{"compound": "TiAl2", "space_group": "Cmcm", "method": "LAK", "DOS near E_F (about ±0.2 eV) [states/eV per atom]": 0.666}